First-principles data

W at the Si position in 4H-SiC (space group #186) (4H polytype, quasi-cubic (k) Si site, neutral, 2 unpaired electrons, 1e20 defects/cm³) was studied in r²SCAN + T-matrix and Boltzmann transport (remark: this method missed its lab check; leaves out scattering by the defect's spin or reorientation), where its mean defect-induced phonon scattering rate at 2 THz equals 7.5 ns⁻¹, its mean defect-induced phonon scattering rate at 3 THz equals 330 ns⁻¹, its mean defect-induced phonon scattering rate at 4 THz equals 430 ns⁻¹, its mean defect-induced phonon scattering rate at 6 THz equals 65 ns⁻¹, its mean defect-induced phonon scattering rate at 8 THz equals 68 ns⁻¹ and its mean defect-induced phonon scattering rate at 12 THz equals 78 ns⁻¹.